Q: What does LDA (VWN) give for AuCuNiSn in F-43m?
A: The computed energy band gap is 0.00 eV.

Task: estimate the PBEsol result for Hf2TiGeO8 in P2 (+1.5% axial strain along [001] at fixed cross-section).
Answer: computed energy band gap 3.04 eV

Q: What does HSE06 give for ZrSn2GeSi2N8 in Pm (-4.5% strain applied along the [001] axis)?
A: The computed energy band gap is 2.66 eV.

As measured, MgZn2 (P63/mmc) has a band gap of 0 eV (metallic, no gap).
Task: estimate the TPSS result for eta-MgZn2.
Answer: computed energy band gap 0.00 eV

Task: estimate the BLYP result for ordered Hf0.5Zr0.5O2 in P-4m2 (+2.4% (001) biaxial strain).
Answer: computed energy band gap 3.81 eV

Task: estimate the revTPSS result for RuPd2Ir3Si3 in Amm2.
Answer: computed energy band gap 0.00 eV

Q: What does rev-vdW-DF2 give for ordered Ta0.5Nb0.5C in R-3m?
A: The computed energy band gap is 0.00 eV.

When unstrained ScN (Fm-3m) is measured, the band gap is 0.9 eV.
Q: What does GW (G0W0 from PBE) give for ScN (scandium mononitride) in P63/mmc (+1.5% equibiaxial strain in (0001), other strain components zero)?
A: The computed energy band gap is 1.63 eV.

Q: What does LDA give for ordered In0.5Ga0.5Se in R3m (remark: doubtful: the gap is so narrow that the bands may be crossed or inverted)?
A: The computed energy band gap is 0.14 eV.

Task: estimate the HSEsol result for Sr2ZrTiO6 in Pmm2.
Answer: computed energy band gap 4.00 eV

Q: What does HSE06@PBE give for ordered W0.25Mo0.75Te2 in Pmm2?
A: The computed energy band gap is 1.11 eV.

Q: What does B3LYP give for Al3PAs2 in Imm2 (under 1.5 GPa)?
A: The computed energy band gap is 2.93 eV.

Task: estimate the PBE result for Ag3CuSn4 in P-3m1.
Answer: computed energy band gap 0.00 eV

Q: What does HSE06 give for ordered CdS0.5Se0.5 in P3m1 (lattice fixed to that of Hg2SSe)?
A: The computed energy band gap is 1.69 eV.

Task: estimate the GW (G0W0 from PBE) result for monoclinic sodium hydroxide (+1.6% strain applied along the [001] axis).
Answer: computed energy band gap 5.61 eV

Task: estimate the HSE06@PBE result for PbLaAlO4 in I4mm.
Answer: computed energy band gap 3.38 eV